Calculated properties

Formula; Symmetry; Functional; Bulk modulus [GPa]
LaRh2Zn2B; P4/mmm, tetragonal; MACE-MPA-0 (machine-learned potential); 115